DFT results

Calculations on Rh3Te4 in C2/m with r²SCAN yield a compression modulus of 91 GPa.

Calculations on tetragonal AgI₄LiMg in I-4 with r²SCAN yield a compression modulus of 13 GPa.

Calculations on cubic BDy₂Rh₆ in Fm-3m with r²SCAN yield a compression modulus of 193 GPa.

With r2SCAN+rVV10, we obtain for orthorhombic MnSe₃₆W₁₇ in Amm2 a compression modulus of 51 GPa.

Calculations on triclinic GeHf₈Si₇ in P-1 with r²SCAN yield a compression modulus of 156 GPa.

Calculations on monoclinic Hg₄Se₆Si in Cc with r2SCAN+rVV10 yield a compression modulus of 37 GPa.

With r²SCAN, we obtain for rhombohedral Cu₃Pd₁₃S₇ in R3m a compression modulus of 137 GPa.

Calculations on monoclinic Ba₇Mo₄N₁₆Sr₅ in P2₁ with r²SCAN yield a compression modulus of 60 GPa.

With r²SCAN, we obtain for orthorhombic Au₂Na₃Sn in Fmm2 a compression modulus of 36 GPa.

Calculations on monoclinic Br₆CsSc₂ in C2/m with r2SCAN+rVV10 yield a compression modulus of 17 GPa.

Calculations on orthorhombic CuNi₃Y₃ in Cmcm with r²SCAN yield a compression modulus of 94 GPa.

With r2SCAN+rVV10, we obtain for monoclinic Bi₈Ga₁₅MnP₈ in C2 a compression modulus of 62 GPa.

With r²SCAN, we obtain for CaNi5Si3 in Pnma a compression modulus of 159 GPa.

Calculations on MnFe4SiB2 in C2/m with r²SCAN yield a compression modulus of 196 GPa.

With r²SCAN, we obtain for monoclinic GeNb₄O₃₂Sr₂₃ in Cm a compression modulus of 86 GPa.

With r²SCAN, we obtain for orthorhombic Co₂N (dicobalt nitride) in Pnnm a compression modulus of 197 GPa.